Compound & Case & Functional & Remark & Result \\
\hline
a-SiO$_2$ terminated by OH at an areal density of 4.1 nm⁻² & band of the antisymmetric C-H stretch of CH2 bonded to C and Si (mixed with the antisymmetric C-H stretch of CH2 bonded to two C; one mode per cell) at the reacting site after the step O-H* + Si(nPr)Cl3 → O-Si(nPr)Cl2* + HCl, cell area 1.5 nm² & r²SCAN+rVV10 & not checked against measurements; one small patch, and a learned potential made the glass; the product may have lower forms & IR intensity per cell from the dynamic dipole normal to the surface 6.9 km/mol \\
(0001) face of beta-Si$_3$N$_4$ carrying 6.0 NH$_2$ sites and 6.0 NH sites per nm² & band of the scissor of NH2 bonded to Si (3 modes per cell) at the reacting site after the step N-H* + Hf(MeCp)2Me(OMe) → N-Hf(MeCp)2(OMe)* + CH4, cell area 1.5 nm² & rev-vdW-DF2 & not checked against measurements; the product may have lower forms & IR intensity per cell from the dynamic dipole normal to the surface 61 km/mol \\
Si(001)(2×1)-H & band of the Si-H stretch of SiH bonded to three Si (2 modes per cell) at the reacting site before the step BH3(g) + H* → BH2* + H2(g) (at a surface Si atom), cell area 2.4 nm² & DFT (PBEsol) & not checked against measurements & IR intensity per cell from the dynamic dipole normal to the surface 27 km/mol \\
hydroxylated α-Al2O3(0001), with 15.3 bridging OH per nm² & band of the Mo-O stretch of O bonded to Al and Mo (mixed with the bend of OH bonded to Mo; one mode per cell) at the reacting site after the step O-MoF5* + H2O → O-MoF4(OH)* + HF (earlier: MoF6 binds at O-H and loses F as HF), 1.4 nm² cell & DFT (PBEsol) & not checked against measurements; the product may have lower forms & IR intensity per cell from the dynamic dipole normal to the surface 130 km/mol \\
AlN(10-10), with one NH2 on each top Al and one H on each top N & band of the Al-N stretch of NH2 bonded to Al (mixed with the rock of NH2 bonded to Al; motion of the slab's own bonds; the higher in wavenumber of 2 such; one mode per cell) at the reacting site before the step N-H* + MoO2Cl2 → N-MoO2Cl* + HCl, 0.9 nm² cell & DFT (PBEsol) & not checked against measurements & IR intensity per cell from the dynamic dipole normal to the surface 1.4 km/mol \\
fluorinated monoclinic HfO2(-111), with 18.3 F per nm² & band of the Hf-F stretch of F bonded to three Hf (mixed with the skeletal bend at Hf bonded to five F and four O; skeletal bend at Hf bonded to four F and three O; 5 modes per cell), 1.3 nm² cell & rev-vdW-DF2 & not checked against measurements; less sure, as it couples to atoms that were held & IR intensity per cell from the dynamic dipole normal to the surface 9.3 km/mol \\
(OH + H)/Ge(100)-(2×1) with one pair on every dimer and all pairs oriented alike along the row & band of the rock of CH3 bonded to N (the higher in wavenumber of 2 such; 3 modes per cell) at the reacting site after the step O-H* + Hf(NEtMe)4 → O-Hf(NEtMe)3* + HNEtMe, cell area 1.3 nm² & rev-vdW-DF2 & not checked against measurements; the product may have lower forms & IR intensity per cell from the dynamic dipole normal to the surface 7.8 km/mol \\
hydroxylated MgO(111), with 13.1 bridging OH per nm² & band of the bend of OH bonded to three Mg (6 modes per cell) at the reacting site after the step O-H* + MoO2Cl2 → O-MoO2Cl* + HCl, 0.9 nm² cell & DFT (PBEsol) & not checked against measurements; the product may have lower forms; less sure, as it couples to atoms that were held; rough, from few k-points & IR intensity per cell summed over both in-plane directions 1200 km/mol \\